Simulation summary

HSE06 gives V_O + H near the interface of m-HfO2(001) on amorphous SiO2 (2.5 Å from interface 1 in m-HfO2) (remark: one site in one model; shallow levels aren't counted; the passivant doesn't stay bonded at the defect; a nearby site is lower; a lower state of another sort isn't counted; includes a wider rearrangement of the stack; its depth differs with its charge) a stable charge q for E_F at the VBM of monoclinic HfO2 of 3 e and a lowest-formation-energy charge state for E_F at the conduction band edge of m-HfO2 of -1 e.